Computed values

At the harmonic transition-state theory on RPBE//rev-vdW-DF2 level, the elementary step CH₃CH₂OH* → CH₃CHOH* + H* on CO-covered Mo(110) with 10.7 preadsorbed CO per nm² (1.12 nm² cell) shows a log10(s_r) at 300 °C, with s_r the reactive sticking coefficient without blocking by the layer of -29.4. According to harmonic transition-state theory on rev-vdW-DF2, the reaction Si2H6* → 2 SiH3* on Rh(211) precovered with 1.7 hfac per nm² (1.78 nm² cell, hfac: hexafluoroacetylacetonate) (remark: this method missed its lab check on clean surfaces' barriers; the layer has a lower arrangement that the search missed; the layer rearranges into a higher form than its reference, and a lower one may exist; the search may have missed a lower arrangement of the layer; the path may rise further; only an estimate, as no saddle converged) has a log10(s_r) at 300 °C, with s_r the reactive sticking coefficient without blocking by the layer of -2.7. According to harmonic transition-state theory on rev-vdW-DF2, the reaction Ru(Me-amd)2(CO)2* → Ru(Me-amd)2(CO)* + CO* on Ru(10-15) precovered with 10.6 B per nm² (1.69 nm² cell, Me-amd: N,N'-dimethylacetamidinate) (remark: this method missed its lab check on clean surfaces' barriers; the barrier may be far too high, as the path may not begin at the reactant's lowest pose; the saddle has no imaginary mode on a rigid slab; the surface itself rearranges; the search may have missed a lower arrangement of the layer; may be too fast, as any rise to the separated fragments isn't counted) has a log10 of the reaction probability per gas-surface collision at 300 °C of 0.0. According to harmonic transition-state theory on RPBE//rev-vdW-DF2, Ir(Me-amd)(CO)₂(ads) → Ir(CH₃NC(CH₃)NCH₂)(CO)₂(ads) + H(ads) on the Ir(111) surface precovered with 5.0 C₂H₅ per nm² (1.61 nm² cell, Me-amd: N,N'-dimethylacetamidinate) (remark: may be too fast, as any rise to the separated fragments isn't counted) has a log10(s_r) at 300 °C, with s_r the reactive sticking coefficient without blocking by the layer of -33.6.